RPBE at r²SCAN's lattice predicts that the H-H pair (Hᵢ–Hᵢ) in B4 ZnO (trigonal C_3v center, charge q = 0) has a H-H bond distance at the defect site of 0.746 Å. HSE06 at r²SCAN's lattice predicts that the H-H pair (Hᵢ–Hᵢ) in wurtzite AlN (trigonal C_3v center, charge q = 0) has a H-H bond distance at the defect site of 0.740 Å. PBEsol at r²SCAN's lattice predicts that the H-H pair (Hᵢ–Hᵢ) in θ-Al₂O₃ (space group C2/m) (charge state 0, Cs symmetry) has a H-H bond distance at the defect site of 0.763 Å. r2SCAN gives the H-H pair (Hᵢ–Hᵢ) in monoclinic HfZrO₄ (space group Pc) (C1-symmetric defect in the 0 charge state, polar orthorhombic host with alternating hafnium and zirconium (001) planes) a H-H bond distance at the defect site of 0.743 Å and a net integrated spin magnetization of 0 μB.